{"formula": "AgCuIn2Te4", "sg": "I-4", "xc": "r2SCAN+rVV10", "shear modulus of elasticity [GPa]": 17.2, "elastic modulus (E) [GPa]": 46.0, "Poisson ratio (ν)": 0.34, "ρ [g/cm3]": 5.99, "bulk modulus [GPa]": 48.3, "universal anisotropy index (5G_V/G_R + K_V/K_R − 6)": 0.86}
{"formula": "Mg3Fe3O8", "sg": "R-3m", "xc": "r2SCAN+U", "ρ [g/cm3]": 4.19}
{"formula": "Sc6MgAl5", "sg": "Cmmm", "xc": "DFT-r2SCAN", "unscreened free-electron (Drude) plasma energy [eV]": 3.14, "minimum unscreened plasma energy over polarizations [eV]": 2.90, "lowest plasmon excitation energy [eV]": 14.16, "−ε′/ε″ (633 nm)": 0.08, "solar absorptivity of the opaque material [%]": 44, "visible light transmission (VLT) through a 10 nm film [%]": 19}
{"formula": "La-Mg-Cu compound LaMgCu", "sg": "Pmma, no. 51", "xc": "DFT-r2SCAN", "average QTAIM atomic volume of La [Å³]": 26.7, "average QTAIM atomic volume of Mg [Å³]": 14.0, "average QTAIM atomic volume of Cu [Å³]": 31.9}
{"formula": "LaCoGaN", "sg": "P4/nmm", "xc": "DFT-r2SCAN", "normalized volume derivative of the magnetic moment, (V/M)(dM/dV)": 16.4, "bulk modulus [GPa]": 117}
{"formula": "Ag-Au-Al compound Ag₅Au₆Al", "sg": "Cmmm, no. 65", "xc": "DFT-r2SCAN", "Fermi-level density of states [per eV per atom]": 0.28}
{"formula": "Sc-Zn-Al compound Sc₂Zn₃Al₃", "sg": "Pmmm, no. 47", "xc": "DFT-r2SCAN", "interband part of Im ε(ω) at a photon energy of 3 eV": 14, "interband part of Im ε(ω) at a photon energy of 5 eV": 12}
{"formula": "RbCr₅Te₈ (rubidium chromium telluride)", "sg": "C2/m, no. 12", "xc": "r2SCAN+rVV10", "rubidium 4p occupation number per atom": 6.0, "rubidium 4p band centre (filled states only, Fermi level at zero) [eV]": -12.18, "chromium 3d occupation number per atom": 4.9, "chromium 3d band centre (filled states only, Fermi level at zero) [eV]": -2.38, "tellurium 5s occupation number per atom": 1.8, "tellurium 5s band centre (filled states only, Fermi level at zero) [eV]": -11.35}
{"formula": "Sc-Pt-Sn compound Sc₂PtSn", "sg": "P2₁/m, no. 11", "xc": "DFT-r2SCAN", "Fermi-level density of states [per eV per atom]": 0.19}
{"formula": "Ba-Rh-Au compound Ba₈RhAu₂", "sg": "C2/m, no. 12", "xc": "r2SCAN+rVV10", "shear modulus of elasticity [GPa]": 4.7, "elastic modulus (E) [GPa]": 12.4, "Poisson ratio (ν)": 0.32, "ρ [g/cm3]": 4.79, "bulk modulus [GPa]": 11.6, "universal anisotropy index (5G_V/G_R + K_V/K_R − 6)": 2.4}
{"formula": "LaCmPo₆", "sg": "Amm2, no. 38", "xc": "r2SCAN+rVV10", "number of electrons in occupied 5f states per curium atom": 7.1, "mean energy of the occupied curium 5f states measured from E_F [eV]": -3.68, "polonium 6p occupation number per atom": 4.2, "polonium 6p band centre (filled states only, Fermi level at zero) [eV]": -2.45}
{"formula": "Ti4RuCu", "sg": "P4/mmm", "xc": "DFT-r2SCAN", "Ru-site V_zz [×10²¹ V/m²]": 2.00, "η of the EFG at Ru": 0.00, "unsigned quadrupole coupling constant (QCC) of Ru [MHz]": 22.2, "highest Ru NQR frequency [MHz]": 6.66, "Cu-site V_zz [×10²¹ V/m²]": -4.47, "η of the EFG at Cu": 0.00}
{"formula": "CsRhPbH₆ (cesium rhodium lead hydride)", "sg": "P3m1, no. 156", "xc": "DFT-HSE06", "calculated smallest valence-to-conduction band separation at the same k-point [eV]": 3.03, "calculated SOC-corrected band gap [eV]": 2.67, "calculated lowest direct bandgap including spin-orbit interaction [eV]": 2.93}
{"formula": "Mg8CoSn2", "sg": "C2/m", "xc": "DFT-r2SCAN", "net magnetic moment μ [μ_B/atom]": 0.00}
{"formula": "CaRu₂GeAs", "sg": "I4mm, no. 107", "xc": "DFT-r2SCAN", "unsigned quadrupole coupling constant (QCC) of Ru [MHz]": 41.4, "highest Ru NQR frequency [MHz]": 12.3, "Ge-site V_zz [×10²¹ V/m²]": 10.2, "η of the EFG at Ge": 0.00, "unsigned quadrupole coupling constant (QCC) of Ge [MHz]": 48.4, "highest Ge NQR frequency [MHz]": 8.06}
{"formula": "Rh2CrAl", "sg": "Fm-3m", "xc": "DFT-r2SCAN", "volume [Å³ per atom]": 13.6}
{"formula": "NdCu₆O₈Cl", "sg": "Fm3̄m, no. 225", "xc": "DFT-HSE06", "remark": "4f levels left out", "calculated band gap in one spin channel [eV]": 2.38}
{"formula": "K₂GeI₂Cl₂", "sg": "I4/mmm, no. 139", "xc": "DFT-HSE06", "calculated bandgap [eV]": 1.98}
{"formula": "KLiHgTe2", "sg": "I-4m2", "xc": "r2SCAN+rVV10", "effective mass of holes in the a–b plane [m_0]": 1.2, "c-axis hole effective mass [m_0]": 0.23}
{"formula": "BaNiO3-type barium titanium sulfide", "xc": "DFT-r2SCAN", "barium 5p occupation number per atom": 6.0, "barium 5p band centre (filled states only, Fermi level at zero) [eV]": -12.85, "titanium 3d occupation number per atom": 2.6, "sulfur 3p occupation number per atom": 4.9, "sulfur 3p band centre (filled states only, Fermi level at zero) [eV]": -2.50}
{"formula": "SrZnV₂O₇ (strontium zinc vanadium oxide)", "sg": "P2₁/c, no. 14", "xc": "DFT-r2SCAN", "splitting of the top two valence bands [eV]": 0.00}
{"formula": "Hg₂Co₂O₂(SO₄)₂·H₂O", "sg": "Pbcm, no. 57", "xc": "r2SCAN+U", "unsigned quadrupole coupling constant (QCC) of H [MHz]": 0.200, "highest H NQR frequency [MHz]": 0.155, "S-site V_zz [×10²¹ V/m²]": -1.18, "η of the EFG at S": 0.92, "unsigned quadrupole coupling constant (QCC) of S [MHz]": 1.97, "highest S NQR frequency [MHz]": 1.12}
{"formula": "Pr-Cu-Cd compound Pr₂Cu₂Cd", "sg": "C2/m, no. 12", "xc": "DFT-r2SCAN", "C46 [GPa]": 0.1}
{"formula": "Ca5GaBr5", "sg": "C2/m", "xc": "r2SCAN+rVV10", "m_e* at 4° from c [m_0]": 0.32, "electron mass in a direction 4° away from the perpendicular to the b–c plane [m_0]": 0.45, "electron effective mass along [010] [m_0]": 1.4}